Simulation summary

Q: What does r2SCAN meta-GGA give for an In atom (with a share of the trapped electrons; neighbours O at 2.10, 2.12 and 2.15 Å; nearest metal In at 2.72 Å; 2.02 Å from the defect) at an O vacancy (charge 0; the missing O was bonded to 3 In; nearest metals In at 1.8 Å, In at 2.0 Å, In at 2.5 Å, Zn at 3.4 Å and Ga at 3.5 Å) in amorphous In-Ga-Zn oxide (In:Ga:Zn = 2:3:1) (remark: not checked against measurements; a learned potential made the glass; with the core hole its sign may differ)?
A: The initial-state In 1s binding-energy shift (relative to its element's mean in the defect-free film) is 0.28 eV and the initial-state In 1s binding-energy shift (relative to the same atom without the defect) is 0.46 eV.

Task: estimate the r2SCAN meta-GGA result for an In atom (neighbours O at 2.14, 2.16, 2.18, 2.18, 2.21 and 2.37 Å; nearest metal Ga at 2.97 Å; 3.99 Å from the defect) at an O vacancy (charge +2; the missing O was bonded to 3 Ga; nearest metals Ga at 1.4 Å, Ga at 2.2 Å, Ga at 2.4 Å, Ga at 3.4 Å and Ga at 3.5 Å) in amorphous indium-gallium oxide (1:5 In:Ga) (remark: not checked against measurements; a learned potential made the glass; the structure isn't a minimum in HSE06; includes a lasting rearrangement of the glass; without the cell's charged background, about 0.2 eV higher per unit of positive charge; with the core hole its sign may differ).
Answer: initial-state In 1s binding-energy shift (relative to its element's mean in the defect-free film) 0.18 eV and initial-state In 1s binding-energy shift (relative to the same atom without the defect) 0.84 eV

Task: estimate the r2SCAN meta-GGA result for an In atom (bonded to 5 O; 3.77 Å from the defect) at interstitial H (charge +1; as a hydroxyl; nearest metals Ga at 2.5 Å, In at 2.5 Å, Ga at 2.8 Å, Zn at 2.9 Å and In at 2.9 Å) in amorphous In-Ga-Zn-O (In:Ga:Zn = 2:1:3) (remark: not checked against measurements; a learned potential made the glass; without the cell's charged background, about 0.2 eV higher per unit of positive charge; with the core hole its sign may differ).
Answer: initial-state In 1s binding-energy shift (relative to its element's mean in the defect-free film) 0.07 eV and initial-state In 1s binding-energy shift (relative to the same atom without the defect) 0.07 eV

Task: estimate the r2SCAN meta-GGA result for an In atom (bonded to 6 O; 3.24 Å from the defect) at an O vacancy (charge +2; the missing O was bonded to 1 In and 3 Zn; nearest metals Zn at 2.3 Å, In at 2.3 Å, Zn at 2.6 Å, Zn at 2.7 Å and Zn at 2.7 Å) in amorphous indium-zinc oxide (1:3 In:Zn) (remark: not checked against measurements; a learned potential made the glass; without the cell's charged background, about 0.2 eV higher per unit of positive charge; with the core hole its sign may differ).
Answer: initial-state In 1s binding-energy shift (relative to its element's mean in the defect-free film) 0.10 eV and initial-state In 1s binding-energy shift (relative to the same atom without the defect) 0.04 eV

Q: What does r2SCAN meta-GGA give for an In atom (bonded to 5 O; 3.60 Å from the defect) at an O vacancy (charge +2; the missing O was bonded to 3 In; nearest metals In at 2.3 Å, In at 2.3 Å, In at 2.4 Å, Zn at 3.1 Å and In at 3.6 Å) in amorphous indium-zinc oxide (2:1 In:Zn) (remark: not checked against measurements; a learned potential made the glass; without the cell's charged background, about 0.2 eV higher per unit of positive charge; with the core hole its sign may differ)?
A: The initial-state In 1s binding-energy shift (relative to its element's mean in the defect-free film) is 0.29 eV and the initial-state In 1s binding-energy shift (relative to the same atom without the defect) is 0.25 eV.

Task: estimate the r2SCAN meta-GGA result for an In atom (bonded to 7 O; to 6 O without the defect; 3.94 Å from the defect) at interstitial H (charge -1; as H on metal; nearest metals Zn at 1.7 Å, In at 1.9 Å, In at 3.1 Å, Zn at 3.2 Å and In at 3.2 Å) in amorphous In-Ga-Zn oxide (In:Ga:Zn = 4:1:1) (remark: not checked against measurements; a learned potential made the glass; usually not the lowest form at this charge; without the cell's charged background, about 0.2 eV higher per unit of positive charge; with the core hole its sign may differ).
Answer: initial-state In 1s binding-energy shift (relative to its element's mean in the defect-free film) 0.07 eV and initial-state In 1s binding-energy shift (relative to the same atom without the defect) 0.12 eV

Q: What does r2SCAN meta-GGA give for an In atom (bonded to 6 O; 3.89 Å from the defect) at an O vacancy holding one H (charge -1; as H on metal; the missing O was bonded to 3 In; nearest metals In at 1.7 Å, In at 1.9 Å, In at 2.3 Å, Zn at 3.0 Å and In at 3.8 Å) in amorphous indium-zinc oxide (5:1 In:Zn) (remark: not checked against measurements; a learned potential made the glass; it may ionize in a larger cell; metals trap two of the electrons, and in HSE06 such forms are almost never as stable as charge +1; without the cell's charged background, about 0.2 eV higher per unit of positive charge; with the core hole its sign may differ)?
A: The initial-state In 1s binding-energy shift (relative to its element's mean in the defect-free film) is -0.18 eV and the initial-state In 1s binding-energy shift (relative to the same atom without the defect) is -0.07 eV.

Task: estimate the r2SCAN meta-GGA result for an In atom (bonded to 5 O; to 6 O without the defect; 3.86 Å from the defect) at an O vacancy holding one H (charge -1; as H on metal; the missing O was bonded to 4 In; nearest metals In at 2.1 Å, In at 2.1 Å, In at 2.5 Å, In at 2.6 Å and In at 2.8 Å) in amorphous In-Ga-Zn oxide (In:Ga:Zn = 3:1:1) (remark: not checked against measurements; a learned potential made the glass; it may ionize in a larger cell; metals trap two of the electrons, and in HSE06 such forms are almost never as stable as charge +1; without the cell's charged background, about 0.2 eV higher per unit of positive charge; with the core hole its sign may differ).
Answer: initial-state In 1s binding-energy shift (relative to its element's mean in the defect-free film) -0.13 eV and initial-state In 1s binding-energy shift (relative to the same atom without the defect) -0.30 eV